Computed values

Ti5C4N(10-11) (R-3m, rhombohedral), terminated by a half layer of Ti, with C, Ti, C, Ti, C, Ti and C beneath by DFT-r2SCAN → work function φ 3.7 eV
Ta6VPt(100) (Pm-3, cubic), Ta-terminated, with Ta2V beneath by DFT-r2SCAN → work function φ 3.9 eV